{"formula": "HfO2/SiO2 on Si0.75Ge0.25(001) strained to Si", "case": "added S atom (bonded to 1 Si at 2.03 Å; 1.8 Å into the amorphous SiO2 from the Si0.75Ge0.25/SiO2 interface at the channel's lower face) at a Si dangling bond (backed by two Ge and one O) with added S (charge -1; 0.9 Å into the amorphous SiO2 from the Si0.75Ge0.25/SiO2 interface at the channel's lower face) in a stack", "xc": "HSE06 ΔSCF", "remark": "atoms' shifts narrowly missed their lab check; one small model of the interface; the alloy is an ordered stand-in", "S 2p3/2 core-level energy below the Si₀.₇₅Ge₀.₂₅ valence band maximum, with one-point calibration to experiment [eV]": 159.69}
{"formula": "bare In0.5Ga0.5As(110)", "case": "S atom (bonded to H and C, and to Ga of the surface) of intact adsorbed EtSH, coverage 0.69 per nm²", "xc": "r2SCAN ΔSCF on r2SCAN+rVV10 geometries", "remark": "its lab check passed, but had no case like this; the alloy is an ordered stand-in", "S 2p3/2 binding energy (referenced to the vacuum level of the adsorbate-free surface, calibrated to one measured line) [eV]": 168.47}
{"formula": "bare monoclinic HfO2(-111)", "case": "S atom (bonded to H and C, and to Hf of the surface; donating an H bond to O) of intact adsorbed MeSH, coverage 0.76 per nm²", "xc": "PBEsol ΔSCF on r2SCAN+rVV10 geometries", "remark": "its lab check passed, but had no case like this; at best metastable, as a reacted form is lower", "S 2p3/2 binding energy (referenced to the vacuum level of the adsorbate-free surface, calibrated to one measured line) [eV]": 168.66}
{"formula": "GaN(10-10), with one NH2 on each top Ga and one H on each top N", "case": "S atom (in SH; bonded to H, and to Ga of the surface; accepting 2 H bonds from N, donating an H bond to N) of the adsorbed product of the step NH2* + H2S → SH* + NH3, coverage 1.01 per nm²", "xc": "HSE06 ΔSCF on r2SCAN+rVV10 geometries", "remark": "its lab check passed, but had no case like this; the product may have lower forms", "S 2p3/2 binding energy (referenced to the vacuum level of the adsorbate-free surface, calibrated to one measured line) [eV]": 166.18}